Computed values

compound	symmetry	case	functional	remark	result
monoclinic ordered Ge0.125Si0.875	Cm, monoclinic	biaxially strained by -2.4% in the (001) plane	PET-OMAD-S (machine-learned potential)	-	strain energy 11.50 meV atom⁻¹; ⟨σ∥⟩ (tension positive) -3.866 GPa
orthorhombic Ca3ZnO4 (calcium zinc oxide)	Cmmm, orthorhombic	-2.4% [001] uniaxial strain, lateral dimensions fixed	MACE-MPA-0 (machine-learned potential)	-	strain energy 5.228 meV atom⁻¹; uniaxial normal stress (compression negative) -5.482 GPa
RaSrSTe	R3m	+2% uniaxial strain along [0001]	r²SCAN+rVV10	-	strain energy 1.996 meV atom⁻¹; uniaxial normal stress (compression negative) 0.913 GPa
chalcopyrite lithium indium ditelluride	-	biaxially strained by +2.4% in the (110) plane	PBEsol+D3(BJ)	-	strain energy 4.931 meV atom⁻¹; ⟨σ∥⟩ (tension positive) 1.162 GPa
orthorhombic MgHgBeS3 (magnesium mercury beryllium sulfide)	Imm2, orthorhombic	biaxially strained by -3% in the (001) plane	r²SCAN+rVV10	-	strain energy 9.573 meV atom⁻¹; ⟨σ∥⟩ (tension positive) -2.563 GPa
cubic Ca-Pd-Au compound Ca2PdAu	Fm-3m, cubic	biaxially strained by +0.5% in the (110) plane	PET-OMat-S (machine-learned potential)	-	strain energy 0.302 meV atom⁻¹; ⟨σ∥⟩ (tension positive) 0.405 GPa
tetragonal W-Pt-Cu compound WPt2Cu	P4/mmm, tetragonal	biaxially strained by -1.5% in the (100) plane	EAM (force field)	-	strain energy 6.181 meV atom⁻¹; ⟨σ∥⟩ (tension positive) -4.516 GPa
B1 aluminium nitride	-	biaxially strained by -2% in the (110) plane	DFT-LDA	-	strain energy 15.59 meV atom⁻¹; ⟨σ∥⟩ (tension positive) -15.52 GPa
tetragonal Sc-Co-Ga compound Sc3Co2Ga	P4/mmm, tetragonal	-3.6% [001] uniaxial strain, lateral dimensions fixed	HSE06 hybrid DFT	doubtful	strain energy 12.39 meV atom⁻¹
tetragonal CaPb2SnTe4 (calcium lead tin telluride)	P4/mmm, tetragonal	biaxially strained by -2.4% in the (001) plane	MACE-MPA-0 (machine-learned potential)	-	strain energy 13.16 meV atom⁻¹; ⟨σ∥⟩ (tension positive) -2.733 GPa
GaAlNP	P3m1	-0.75% uniaxial strain along [11-20]	HSE06 hybrid DFT	-	strain energy 0.444 meV atom⁻¹; uniaxial normal stress (compression negative) -1.004 GPa
InCdGaF6	P312	+1.2% biaxial strain in the (0001) plane	PET-MAD-S 1.6 (machine-learned potential)	-	strain energy 1.273 meV atom⁻¹; ⟨σ∥⟩ (tension positive) 0.964 GPa
rhombohedral BeZn3S4 (beryllium zinc sulfide)	R3m, rhombohedral	+2.4% uniaxial deformation along [1-100]	PET-OMat-S (machine-learned potential)	-	strain energy 3.191 meV atom⁻¹; uniaxial normal stress (compression negative) 2.255 GPa
Mg3BN3	P4/mmm	+3% biaxial strain in the (001) plane	DFT (PBEsol)	-	strain energy 14.91 meV atom⁻¹; ⟨σ∥⟩ (tension positive) 7.034 GPa
rhombohedral MgHfN2 (magnesium hafnium nitride)	R-3m, rhombohedral	-1% uniaxial deformation along [0001]	PET-OMAD-S (machine-learned potential)	-	strain energy 1.218 meV atom⁻¹; uniaxial normal stress (compression negative) -3.520 GPa
greenockite (cadmium monosulfide)	-	[0001], [1-100] shear strain component = +0.75%	WC	-	strain energy 0.069 meV atom⁻¹; tangential stress 0.112 GPa